First-principles data

oxygen vacancy in low-density amorphous InGaZnO₄ (5.24 g/cm³) (mean over sites) was studied in HSE06 (relaxed in HSE06) (remark: a learned potential made the glass; probably too shallow; leaves out levels buried in the valence band, so may be too shallow), where its occupied Kohn-Sham defect level with respect to the conduction band edge, charge 0 equals -1.76 eV.